Simulation summary

r²SCAN+rVV10 run on TiBa2Se4(001) surface [P21/m], outermost layer Ba, subsurface Se, from the bulk band edges finished: electron affinity χ = 2.24 eV
r²SCAN+rVV10 run on CuSbS3(11-20) surface [R-3], outermost layer S, subsurface 2 S and Cu2Sb2, from the bulk band edges finished: electron affinity χ = 5.52 eV